Simulation summary

Sc2PdAl8 (#123); r2SCAN; critical temperature T_c (Coulomb pseudopotential μ* = 0.10) 0.00 K; critical temperature T_c (Coulomb pseudopotential μ* = 0.16) 0.00 K